F₂RuY₂(100) slab (space group I4/mmm), 12.2 Å thick film | r2SCAN | mean distance to the nearest neighbour: 2.410 Å | distance between the film's outermost nuclei: 11.99 Å | shortest distance between two atoms: 2.179 Å
Pb$_{4}$SnTe$_{5}$ (space group I4/mmm), (110) surface plane, 9.6 Å thick layer | HSE06 | mean distance to the nearest neighbour: 3.136 Å | distance between the film's outermost nuclei: 6.426 Å | shortest distance between two atoms: 3.026 Å
LuCu$_{2}$Si$_{2}$ (space group I4/mmm), (100) surface plane, 5.8 Å thick layer | r2SCAN | mean distance to the nearest neighbour: 2.445 Å | distance between the film's outermost nuclei: 4.214 Å | shortest distance between two atoms: 2.304 Å
InGa2AlSe6 (space group C2/c), (001) surface, 13.0 Å film | r2SCAN | mean distance to the nearest neighbour: 2.415 Å | distance between the film's outermost nuclei: 12.55 Å | shortest distance between two atoms: 2.300 Å
ordered Hf$_{0.5}$Zr$_{0.25}$Ti$_{0.25}$N (space group P3m1), (11-20) surface plane, 6.2 Å thick layer | r2SCAN | mean distance to the nearest neighbour: 2.077 Å | distance between the film's outermost nuclei: 4.689 Å | shortest distance between two atoms: 1.959 Å
Mn$_{2}$Ge, slab model of the (10-10) surface, approx. thickness 14 Å, Fe instead of the outermost Mn | PBEsol | mean distance to the nearest neighbour: 2.398 Å | height between the outermost atoms: 13.22 Å | distance from a replaced site to the nearest atom of the rest of the film: 2.310 Å
CaIrGa$_{4}$ (space group Pmma), (001) surface plane, 6.9 Å thick layer | r2SCAN | mean distance to the nearest neighbour: 2.630 Å | distance between the film's outermost nuclei: 5.202 Å | shortest distance between two atoms: 2.420 Å
CaMnF$_{6}$ (space group C2/m), (100) surface plane, 7.8 Å thick layer | HSE06 | mean distance to the nearest neighbour: 1.841 Å | distance between the film's outermost nuclei: 7.737 Å | shortest distance between two atoms: 1.720 Å
NbMoS$_{2}$Se$_{2}$ (space group Cm), free-standing 2D crystal, 2 monolayers | r2SCAN+D3(BJ) | mean distance to the nearest neighbour: 2.461 Å | height between the outermost atoms: 9.392 Å | mean spacing of the layers: 6.168 Å
PdIn2, (111) film, about 7 Å thick, with Al for the outermost In | PBEsol | mean distance to the nearest neighbour: 2.638 Å | height between the outermost atoms: 4.115 Å | distance from a replaced site to the nearest atom of the rest of the film: 2.618 Å
Ti$_{2}$NbIn (space group Cmcm), (001) surface plane, 4.7 Å thick layer | r2SCAN (remark: doubtful: the cells may differ in a second way, such as a distortion that only some of them made, so their differences needn't come from the stated change) | mean distance to the nearest neighbour: 2.713 Å | distance between the film's outermost nuclei: 3.158 Å | shortest distance between two atoms: 2.628 Å
Ta$_{3}$VW$_{2}$ (space group P4/mmm), (110) surface plane, 6.8 Å thick layer | r2SCAN | mean distance to the nearest neighbour: 2.723 Å | distance between the film's outermost nuclei: 4.482 Å | shortest distance between two atoms: 2.667 Å